formula & space group & system & functional & remark & result \\
\hline
initially bare Si0.5Ge0.5(100), with buckled dimers (p(2×2)), after adsorbing 3.3 HF per nm² & - & surface unit cell of 1.23 nm² & r2SCAN+rVV10 & one random arrangement of the alloy & mean Bader charge before the modification (surface Si bonded to 1 F of the added atoms) 0.03 e; mean Bader charge after the modification (surface Si bonded to 1 F of the added atoms) 1.03 e; mean length of the intact back bonds to Ge, Si before the modification (surface Si bonded to 1 F of the added atoms) 2.382 Å; mean length of the intact back bonds to Ge, Si after the modification (surface Si bonded to 1 F of the added atoms) 2.399 Å \\
amorphous Si3N4 with 4.3 NH2 and 4.3 NH per nm² & - & reaction N-H* + Hf(NMe2)4 → N-Hf(NMe2)3* + HNMe2 (Hf(NMe2)4 = tetrakis(dimethylamido)hafnium) at a full inhibitor layer of CF3COOH (bound by CF3COOH + NH2* → C2O2F3* + NH3; 3.4 per nm²), less one molecule per cell,, 1.16 nm² cell & HSE06-D3(BJ)//r2SCAN+rVV10 & not checked against measurements; its edge-sharing tetrahedra may be unusually reactive; one patch of a glass that a learned potential made; the slab has a lower form & transition-state energy (relative to the separated reactants) 0.12 eV; activation barrier (from the adsorbed state) 0.88 eV; shift of the transition-state energy by the inhibitor (inhibited less uninhibited surface, each at its best site) 1.05 eV; reaction energy (from the separated reactants to the adsorbed products) -0.12 eV; reaction energy (from the separated reactants to the separated products) -0.15 eV \\
amorphous mixed oxide of indium, gallium and zinc in the atomic proportions 2:1:1 & - & In atom (bonded to 6 O; 3.84 Å from the defect) at interstitial H (charge -1; as H on metal; nearest metals Ga at 1.6 Å, In at 2.1 Å, Ga at 2.9 Å, Ga at 3.3 Å and Ga at 3.7 Å) & DFT-r2SCAN & not checked against measurements; a learned potential made the glass; usually not the lowest form at this charge; includes a lasting rearrangement of the glass; without the cell's charged background, about 0.2 eV higher per unit of positive charge; with the core hole its sign may differ & initial-state In 1s binding-energy shift (relative to its element's mean in the defect-free film) 0.37 eV; initial-state In 1s binding-energy shift (relative to the same atom without the defect) 0.02 eV \\
low-density a-InGaZnO$_4$ model with ρ = 5.24 g·cm⁻³ & - & O atom (neighbours Ga at 1.93 Å (which has 4 O), Ga at 1.96 Å (4 O), Zn at 2.14 Å (4 O), In at 2.41 Å (5 O); 3.15 Å from the defect) at an O vacancy holding two H (charge 0; as two H on metals; the missing O was bonded to 2 In and 2 Zn; nearest metals Zn at 2.1 Å, In at 2.2 Å, Zn at 2.6 Å, In at 3.2 Å and Ga at 3.4 Å) & DFT-r2SCAN & not checked against measurements; a learned potential made the glass; includes a lasting rearrangement of the glass; with the core hole its sign may differ & initial-state O 1s binding-energy shift (relative to its element's mean in the defect-free film) 1.00 eV; initial-state O 1s binding-energy shift (relative to the same atom without the defect) 0.69 eV \\
hydrogenated amorphous silicon carbide (SiC:H) with 42% H (modelled as Si40C44H60) & - & reaction Si-CH3 + HF → Si-F + CH4 of one molecule with one Si-CH3 bond, at one 1.88 Å bond picked for a low transition state, with the attacked Si bonded to 2 C and 2 Si, and the leaving C to 3 H and 1 Si at angles of 108°, 109° and 114° to the bond & r2SCAN on r2SCAN+rVV10 geometries & the same calculation in r2SCAN+rVV10 missed its lab check on reaction energies; the glass is a bond-switching model & reaction energy (from the free gas and the empty glass, with the by-product removed to the gas, negative if favourable) -1.84 eV \\
silyl-transfer reaction TaCl$_5$ + SiHCl$_3$ → Ta(SiCl$_3$)Cl$_4$ + HCl in the gas phase & - & - & transition-state theory with Eckart tunneling on PW6B95-D3(BJ)//ωB97X-D3(BJ) & not checked against measurements & log10 of the rate constant in cm³ molecule⁻¹ s⁻¹ (100 °C, high-pressure limit) -34.3; log10 of the rate constant in cm³ molecule⁻¹ s⁻¹ (200 °C, high-pressure limit) -30.3; log10 of the rate constant in cm³ molecule⁻¹ s⁻¹ (300 °C, high-pressure limit) -27.6; log10 of the rate constant in cm³ molecule⁻¹ s⁻¹ (400 °C, high-pressure limit) -25.7 \\
hydroxylated monoclinic HfO2(-111), with 2.3 terminal OH and 2.3 bridging OH per nm², after replacing 4.6 OH per nm² by F & - & removal of one surface atom as HfF4(g), 1.31 nm² cell & HSE06//r2SCAN+rVV10 & not checked against measurements; an upper bound & removal energy (at the easiest site found, with any ligands taken from the surface) 7.37 eV \\
alpha-GeSe & #62 & C interstitial ($\mathrm{C_{i}}$) & DD-RSH-CAM & a charge may not be stable; a lower state may be missing; this method missed its lab check & transition level above valence band (+2/+1) 0.26 eV; transition level below conduction band (+2/+1) 1.03 eV \\
CHCHCHCHC adsorbed on N/Ti-terminated TiN(100) & - & - & rev-vdW-DF2 & - & shortest bond from adsorbate C to surface N 1.40 Å; shortest bond from adsorbate C to surface Ti 2.06 Å; longest C-C bond length within the adsorbate 1.42 Å; longest C-H bond length within the adsorbate 1.10 Å \\
gas-phase protolysis Ni(CH2CHCH2)Cp + N2H4 → Ni(CH2CHCH2)(NH2NH) + CpH & - & - & r2SCAN-D4//ωB97X-D3(BJ) & the same calculation in ωB97M-V missed its lab check on transition metals' reaction enthalpies & reaction enthalpy at 298 K 80.1 kJ/mol \\
c-Si & - & Co on a lattice site ($\mathrm{Co_{Si}}$), charge-neutral paramagnetic centers with 1 unpaired electron, N$_{def}$ = 1×10^20 cm^-3 & HSE06 (partly with r2SCAN force constants) + T-matrix and Boltzmann transport & the same calculation in r2SCAN missed its lab check; leaves out scattering by the defect's spin or reorientation; rough, as its electronic state depends on the k-points & reduction of the lattice thermal conductivity at 300 K 73 %; added thermal resistivity at 300 K 15 m K/kW \\
hydroxylated wurtzite ZnO(10-10), with 3.0 terminal OH, 3.0 bridging OH and 3.0 H2O per nm² & - & reaction O-H* + ZrCl4 → O-ZrCl3* + HCl (first ligand exchange), surface cell area 1.34 nm² & transition-state theory on ωB97M-V//r2SCAN+rVV10 & r2SCAN+rVV10 missed its lab check on barriers; other bonds change too; the saddle may be that of another motion & log10 of the rate constant of crossing the barrier in s⁻¹ (from the adsorbed state, 100 °C) -6.3; log10 of the rate constant of crossing the barrier in s⁻¹ (from the adsorbed state, 200 °C) -2.5; log10 of the rate constant of crossing the barrier in s⁻¹ (from the adsorbed state, 300 °C) 0.0; log10 of the rate constant of crossing the barrier in s⁻¹ (from the adsorbed state, 400 °C) 1.8 \\
zinc-blende GaP & F-43m & As on Ga's site, neutral, 1e20 defects/cm³ & r2SCAN + T-matrix and Boltzmann transport & this method missed its lab check & reduction of the lattice thermal conductivity at 300 K 74 %; added thermal resistivity at 300 K 27 m K/kW \\
Cl atom loss from gaseous GaCl$_2$(OSiH$_3$) to form GaCl(OSiH$_3$) & - & - & r2SCAN-D4//ωB97X-D3(BJ) & not checked against measurements & bond dissociation energy at 0 K 4.12 eV \\
ordered Hf$_{0.5}$Zr$_{0.5}$O$_2$ & #7 & H–La defect pair ($\mathrm{H_{i}}$–$\mathrm{La_{Hf}}$), chemically ordered alloy, most stable configuration at every charge state & DFT-r2SCAN & not checked against measurements & relaxation volume (charge 0) 15.4 Å³; slope of the formation energy with tensile biaxial strain in the (001) plane (charge 0) -283 meV/%; slope of the formation energy with tensile strain under uniaxial stress along [100] (charge 0) -89 meV/% \\
gaseous Si(CF3)F2⁻ & - & singlet, anion of: difluoro(trifluoromethyl)silicon & ωB97X-D3(BJ) & - & zero-point energy 0.501 eV; lowest harmonic wavenumber 50 cm-1; highest harmonic wavenumber 1201 cm-1 \\
magnesium- and titanium-codoped wurtzite Al$_{0.67}$Sc$_{0.33}$N, with 2.08% and 2.08% of cation sites occupied, respectively & - & 0 GPa, Al$_{30}$Sc$_{16}$TiMgN$_{48}$ quasirandom supercell, single configuration & r2SCAN+rVV10 & - & volume per cation site 23.15 Å³; c/a ratio 1.523; mean internal parameter u 0.3966 \\
conversion of HF and Si(GeH$_3$)$_3$(SiH$_2$OH) to SiH$_2$F(OH) and SiH(GeH$_3$)$_3$ in an aqueous medium & - & 1 M in pure H2O, no dissociation, no explicit solvent waters & ωB97M-V/SMD//B3LYP-D4 & checked against only a few measurements; the continuum hydrates HF too weakly & Gibbs energy of reaction at 25 °C -137.2 kJ/mol; electronic energy of reaction -127.7 kJ/mol \\
polar orthorhombic (Pca21) HfO2 with Sr on 3.12% of the cation sites and compensating vacancies on 1.56% of the O sites & - & (111) film at +1% biaxial strain, one quasi-random Hf31SrO63 cell, single domain, axis 1 the long one and 3 along the polarization as counted from fluorite & DFT (LDA) & not checked against measurements & elastic constant C44 89 GPa; elastic constant C55 86 GPa; elastic constant C66 122 GPa \\
Nb(NH$_2$)$_3$ + O⁺ + 2e⁻ channel in the electron ionization of gas-phase NbO(NH$_2$)$_3$ & - & - & PBE0-D3(BJ)//ωB97X-D3(BJ) & not checked against measurements; a structure keeps a stray imaginary mode & thermochemical threshold energy at 0 K 21.55 eV \\
SiH$_2$Cl* dissociation into SiHCl* + H* on ScSi(010) (Sc/Si termination, c < a < b setting) & - & - & RPBE//rev-vdW-DF2 & not checked against measurements & reaction energy (each species adsorbed separately) -0.02 eV \\
β-phase ZrF$_4$($\bar{1}$11) & - & reaction Zr(TMEDA)* + 4 F* → Zr vacancy + ZrF4(TMEDA)(g) (TMEDA = tetramethylethylenediamine) at a top Zr atom (originally bonded to 6 F), surface unit cell of 1.80 nm² & rev-vdW-DF2//r2SCAN+rVV10 & not checked against measurements & desorption energy of the etch product 1.72 eV \\
Al$_7$BN$_8$ & #8 & Mg interstitial ($\mathrm{Mg_{i}}$), ordered phase of the alloy & DFT-r2SCAN & the guest may have taken a host atom's site; this charge state isn't settled; may be far off, from a poor partition & Bader charge of the Mg atom (defect charge -1) 1.70 e; Bader charge of the Mg atom (defect charge -2) 1.70 e \\
isolated slab of 6 cation layers cleaved from bulk rutile TiO$_2$ (P42/mnm) along the (101) plane & - & 2×1 supercell, 2 NH$_3$ adsorbed on each surface per 50 Å² cell & PBEsol on r2SCAN+rVV10 geometries & not checked against measurements; these methods wrongly put other TiO2 phases below rutile & energy relative to the bulk rutile (P42/mnm) phase and free NH3 at 0 K 79.7 meV per cation \\